Computed values

r2SCAN+rVV10 run on amorphous Hf74Al18La8 oxynitride with 25% N (remark: a learned potential made the glass) finished: Cahill minimum lattice thermal conductivity at 300 K = 0.91 W/m-K, high-temperature amorphous limit of thermal conductivity (Cahill–Pohl) = 1.0 W/m-K, longitudinal acoustic (LA) sound velocity v_LA = 4.80 km s⁻¹, shear wave speed = 2.55 km s⁻¹